DFT results

gaseous NiH2, name: nickel dihydride
functional: ωB97M-V//ωB97X-D3(BJ)
remark: a ground state's spin is unsure; spin-contaminated
cation relaxation energy (E_rearranged − E_neutral geometry): -2.81 eV

V_O in amorphous In-Ga-Zn-O (In:Ga:Zn = 10:1:1 at. ratio)
functional: HSE06 hybrid DFT
remark: a learned potential made the glass; not checked against measurements
sample-to-sample standard deviation of the long-range migration barrier out of the deepest site, charge state +2: 0.10 eV

gas-phase reaction BCl(NMe2)2 → B(NMe2)2 + Cl
functional: ωB97M-V//PBE0-D3(BJ)
remark: not checked against measurements
bond dissociation enthalpy, ΔH_298: 518.2 kJ mol⁻¹
reaction free energy at 298 K and 1 bar: 475 kJ mol⁻¹
reaction free energy at 500 K and 1 bar: 445 kJ mol⁻¹
reaction free energy at 700 K and 1 bar: 415 kJ mol⁻¹

HN(CH₃)₂ on tetragonal WSi₂(112) with Si termination
functional: detailed balance with unit sticking on rev-vdW-DF2
remark: this method missed its lab check on binding energies
log10(k_des/s⁻¹) at 200 °C: 2.7
log10(k_des/s⁻¹) at 300 °C: 5.1
log10(k_des/s⁻¹) at 400 °C: 6.8

the aqueous equilibrium [MoO(OH)4]⁻ + Cl⁻ + H⁺ ⇌ [MoOCl(OH)3(H2O)]⁻
functional: r2SCAN-D4/SMD//B3LYP-D4 with 12 explicit outer waters
remark: not checked against measurements, and ωB97M-V/SMD's mean absolute error on binding constants is 1.8 log units
decimal logarithm of the equilibrium constant K at 25 °C: -0.8

β-Si₃N₄(0001) covered with NH₂ (6.0 nm⁻²) and NH (6.0 nm⁻²), band of the symmetric N-H stretch of weakly hydrogen-bonded NH2 bonded to Si (one mode per cell) at the reacting site after the step N-H* + HfCp(NMe2)3 → N-Hf(C5H5)(NMe2)2* + HNMe2, A_cell = 1.5 nm²
functional: r2SCAN+rVV10
remark: such values missed their lab check in r2SCAN+rVV10; the product may have lower forms
harmonic frequency ω: 3491 cm-1
harmonic band position after H → D exchange: 2524 cm-1

regular Ge-Ge bond site in the near-interface region of Ge(001) with a nitrided GeO₂ dielectric, 1.1 Å into the Ge from interface 2, total charge 0, reaction: among the atoms of Ge-Ge + HF, a step that breaks Ge-Ge and F-H and forms Ge-H, Ge-H and Ge-F
functional: HSE06 hybrid DFT
remark: one path at one site in one model; a more direct path may be much lower; not checked against measurements
saddle-point energy relative to the neutral site and HF at infinite separation: 2.08 eV

amorphous Ga-Zn mixed oxide with a molar Ga-to-Zn ratio of 1:1, O atom (bonded to 1 Ga and 2 Zn at 1.78 to 1.91 Å), no defects, quench #1
functional: r2SCAN meta-GGA
remark: such values missed their lab check; a learned potential made the glass; the sign means little, as η is near 1
¹⁷O QCC (C_Q): -4.92 MHz
asymmetry parameter of the nuclear quadrupole interaction: 0.96

model SiOCH: methylated a-SiO₂, 2.8 Si-CH₃ nm⁻², 1.4 OH nm⁻², reaction OH* + phenol → OPh* + H2O, slab cell with a surface area of 1.45 nm²
functional: ωB97M-V//r2SCAN+rVV10 with a CCSD(T) cluster correction
remark: r2SCAN+rVV10 missed its lab check on barriers; one patch of a glass that a learned potential made; the slab may have a lower form
transition-state energy referenced to the reactants at infinite separation: 0.68 eV

H/Si₀.₅Ge₀.₅(100)-(2×1) with two H per dimer (one on each atom), band of the Ge-H stretch of GeH bonded to two Ge and Si (one mode per cell), A_cell = 1.2 nm²
functional: r2SCAN+rVV10
remark: not checked against measurements; this method's intensities are noisy on Si and Ge, and weak ones by twofold or more; one random arrangement of the alloy
IR intensity per cell with the field normal to the surface: 5.8 km/mol

Co(0001) (clean surface), tricarbonyl(trimethylenemethane)ruthenium adsorbed on a full inhibitor layer of acetic acid (bound by AcOH → C2H3O2* + ½ H2; 6.8 per nm²), cell footprint 1.47 nm², gas pressure set to 10 Pa
functional: transition-state theory on r2SCAN+rVV10
remark: not checked against measurements; with estimated vibrations
common logarithm of the fraction of sites occupied by the intact molecule at equilibrium at 250 °C, disregarding reactions: -11.3

gaseous In(NCO)2, name: bis(isocyanato)indium
functional: ωB97M-V//ωB97X-D3(BJ)
weight of In-centered 5s orbitals in the vertical-ionization hole orbital: 44 %
weight of N-centered 2p orbitals in the vertical-ionization hole orbital: 20 %
weight of In-centered 5p orbitals in the vertical-ionization hole orbital: 18 %
weight of O-centered 2p orbitals in the vertical-ionization hole orbital: 8 %
hole-orbital weight outside the occupied free-atom shells (vertical ionization): 4 %
rms radius of the orbital vacated by ionization without geometry relaxation: 2.1 Å

(001)-oriented Si with an otherwise Cl-saturated 2×1 surface reconstruction, reaction BCl3(g) → BCl2* + Cl* (dissociative adsorption) at the two atoms of one dimer (bare Si and bare Si), lateral cell size 2.36 nm²
functional: r2SCAN+rVV10
TS bond length of the new B-Si bond: 2.81 Å
TS bond length of the new Cl-Si bond: 3.68 Å
TS bond length of the scissile B-Cl bond: 1.77 Å

one Ti atom on free-standing monolayer 1H-MoS2 with a vacancy of one Mo and three of its S neighbours (cut from the upper face)
functional: r2SCAN+rVV10
remark: not checked against measurements; the atom falls into the opening, which then holds it; a hop in from further out wasn't calculated; leaving the opening costs more
Eb(top→bottom) through the sheet, referenced to the landing site: 0.00 eV
crossing barrier from the lower face to the upper face, with the landed adatom as initial state: 0.00 eV

wurtzite AlN, B_{Al}-V_{Al} associate, charge -2, spin 1/2, about C1 symmetry, nucleus: B with 4 N at 1.59 to 1.68 Å, part of the defect, 1.59 Å from the atom with the most spin
functional: HSE06 hybrid DFT
remark: in a test radical the isotropic part was over 25% off the all-electron value
smallest-magnitude ¹¹B A-tensor principal component: -17.8 MHz
intermediate-magnitude principal value of A(¹¹B): -25.7 MHz
boron-11 HFC principal value (largest in magnitude): -26.6 MHz
core-polarization contribution to the ¹¹B isotropic hyperfine coupling constant: 2.32 MHz

gas-phase electron–SiFCl₃ collision process yielding the SiFCl₂⁺ fragment ion, a neutral Cl atom and 2 free electrons
functional: CCSD(T)//ωB97X-D3(BJ)
remark: not checked against measurements
thermochemical reaction threshold ΔE(0 K): 12.94 eV

Sr+Sn co-substituted rocksalt AlN (cation-site fractions: 4.17% Sr, 4.17% Sn), no applied stress, one SQS realization with cell contents Al₄₄Sr₂Sn₂N₄₈
functional: DFT-LDA
remark: the same calculation in r2SCAN+rVV10 missed its lab check
E − Ewz: 299.2 meV per formula unit

one Hf atom filling a single Si vacancy in the top atomic layer of the Si-terminated (110) facet of Mo₃Si
functional: rev-vdW-DF2
remark: this method missed its lab check on pure metals
substitutional formation energy E_form (Hf supplied by solid hafnium, Si removed to solid silicon): 1.47 eV
E_segr from a like site at 3.2 Å depth to this site (negative if exothermic): -0.30 eV

Ru(0001) (clean surface), reaction Ta(NMe2)5 → Ta(NMe2)4* + NMe2* (Ta(NMe2)5 = pentakis(dimethylamido)tantalum) at a full inhibitor layer of acetylacetone (enol) (bound by Hacac → C5H7O2* + ½ H2; 2.5 per nm²), cell footprint 1.57 nm², gas pressure set to 10 Pa
functional: transition-state theory on optB88-vdW//r2SCAN+rVV10
remark: not checked against measurements; from a constrained structure, not a true saddle; the inhibitors move aside, over an unknown barrier; with estimated vibrations
log10 of the forward rate constant from the adsorbed state (s⁻¹) at 250 °C: -16.2

deprotonation of [GaCl(H₂O)₅]²⁺ in water to give [GaCl(OH)(H₂O)₄]⁺ and H⁺
functional: LC-ωPBE-D3(BJ)/SMD//B3LYP-D4 with no outer waters and a literature proton hydration energy
remark: the same calculation in ωB97M-V/SMD missed its lab check; the method's mean absolute error on like measurements is 4.1 log units
acidity constant pK_a at 25 °C: 0.4

Cu(100), with half a layer of Cl in fourfold hollows (c(2×2)), surface Cl atom (bonded to 4 Cu; level with the surface's top heavy atom; one of 8 alike)
functional: RPBE ΔSCF on r2SCAN+rVV10 geometries
binding energy of the Cl 2p3/2 photoemission line (zero at the Fermi level, calibrated using one measured line): 198.48 eV

cleavage of the Si–O bond in Si(OSiH₃)(CH₃)₂-OSiH₃, a molecular model of low-k organosilicate glass, by aqueous HF + H₃O⁺, microsolvated by 3 additional H2O, c(preassociated etchant) = 1 mol/L, direct path without an adduct
functional: ωB97M-V/C-PCM//B3LYP-D4
remark: this method missed its lab check
activation free energy at 25 °C (largest rise from the reactants or any earlier minimum): 87.6 kJ mol⁻¹
log10(k_Eyring/s⁻¹) per bond at 25 °C with 1 mol/L pre-associated etchant: -2.5

surface reaction Co(CO)₂(NO)_ads → Co(CO)₂_ads + NO_ads at the Al/Co-terminated (110) surface of CoAl
functional: rev-vdW-DF2
remark: this method missed its lab check
ETS − EIS, with the adsorbed reactant as initial state: 0.89 eV

single Sb atom on free-standing ML 1H-MoS₂ with an in-plane S divacancy, both vacancies in the top face at adjacent sites, adsorbed from below
functional: r2SCAN+rVV10
remark: this method missed its lab check
height above the mid-plane of the sheet: -3.97 Å

initially bare W(110), after adsorbing 10.6 H per nm², 0.85 nm² cell
functional: r2SCAN+rVV10
initial-state mean Bader charge of the surface tungsten atoms that go on to bond 2 added H: -0.07 e
mean Bader charge of surface W bonded to 2 added H, after modification: 0.25 e
pre-modification average W–W back-bond distance (bonds that remain unbroken) at surface W sites that bind 2 added H: 2.717 Å
dbb(W–W), mean over intact back bonds, after modification, surface W bonded to 2 added H: 2.722 Å

Ir(C5H7O2)(CO)₂ adsorbed on iridium (111), acac: acetylacetonate
functional: optB88-vdW//rev-vdW-DF2
remark: the same calculation in rev-vdW-DF2 missed its lab check on binding energies
harmonic free energy of adsorption at 10 Pa and 200 °C: -1.56 eV
harmonic free energy of adsorption at 10 Pa and 300 °C: -1.26 eV
harmonic free energy of adsorption at 10 Pa and 400 °C: -0.97 eV

loss of one I atom from adsorbed MoI₃ to the Mo(321) surface, leaving MoI₂* and I*
functional: harmonic transition-state theory on r2SCAN+rVV10//rev-vdW-DF2
remark: the same calculation in rev-vdW-DF2 missed its lab check on barriers; a bond is so stretched that an adsorbate may be little more than its pieces
log10 of the rate constant of the forward reaction in s⁻¹ at 200 °C: 11.4
log10 of the rate constant of the forward reaction in s⁻¹ at 300 °C: 11.5
log10 of the rate constant of the forward reaction in s⁻¹ at 400 °C: 11.6

amorphous Ga-Zn oxide (Ga:Zn = 1:2), O atom (bonded to 1 Ga and 3 Zn; 2.87 Å from the defect) at interstitial H (charge -1; as H on metal; nearest metals Zn at 1.6 Å, Zn at 1.8 Å, Ga at 2.8 Å, Ga at 2.9 Å and Ga at 3.1 Å)
functional: r2SCAN meta-GGA
remark: such values missed their lab check; a learned potential made the glass; usually not the lowest form at this charge
¹⁷O QCC (C_Q): -2.89 MHz
asymmetry parameter of the nuclear quadrupole interaction: 0.19

amorphous Ga₂O₃ (a-Ga₂O₃), Ga atom (bonded to 5 O; 3.90 Å from the defect) at an O vacancy (charge 0; the missing O was bonded to 3 Ga; nearest metals Ga at 1.3 Å, Ga at 1.7 Å, Ga at 2.4 Å, Ga at 3.3 Å and Ga at 3.7 Å)
functional: r2SCAN meta-GGA
remark: not checked against measurements; a learned potential made the glass; with the core hole its sign may differ
Ga 1s binding energy shift without final-state effects, relative to the Ga average in the defect-free film: -0.05 eV
initial-state chemical shift of the Ga 1s XPS binding energy from the same atom's defect-free value: 0.20 eV

amorphous phase of In-Ga-Zn-O with 3:1:1 cation stoichiometry, In atom (bonded to 4 O at 2.02 to 2.11 Å), no defects, quench #3
functional: LAK on r2SCAN geometries
remark: such values missed their lab check, which had only other elements; a learned potential made the glass
¹¹⁵In NMR quadrupolar coupling parameter C_Q: 218 MHz

amorphous HfO₂ with 6.7 OH groups/nm², surface O atom (bonded to 4 Hf; 3.5 Å below the surface's top heavy atom)
functional: PBEsol ΔSCF on r2SCAN+rVV10 geometries
remark: its lab check passed, but had no case like this; one small patch, and a learned potential made the glass
O 1s CEBE (vs. vacuum, calibrated to one measured line): 534.12 eV
O 1s CLS relative to the substrate component: -0.39 eV

Si-O hydrolysis of Si(OH)₃-OZr(OH)₃ (Zr silicate cluster) aided by H₃PO₄(aq), associative pathway, 3 additional explicit waters, etchant concentration 1 mol/L
functional: ωB97M-V/SMD//B3LYP-D4
remark: this method missed its lab check; the metal has fewer neighbors than in many solids, so may react far more easily than its film; the metal may hold too few waters; forms with a further bridge, which can be much lower, were left out
gas-phase electronic contribution to the activation free energy at 25 °C: 95.7 kJ mol⁻¹
implicit solvation contribution to the free energy barrier at 25 °C: -17.4 kJ mol⁻¹
zero-point correction to the Gibbs free energy barrier at 25 °C: 2.5 kJ mol⁻¹
ΔH_therm contribution to ΔG‡(25 °C): -4.3 kJ mol⁻¹
−TΔS contribution to ΔG‡ at 25 °C: 9.2 kJ mol⁻¹